Simulation summary

IrO9V3 [No. 15] by r²SCAN+U => highest LO frequency of the IR-active modes 976 cm⁻¹
Lu2O4Sr [No. 227] by r2SCAN => highest LO frequency of the IR-active modes 557 cm⁻¹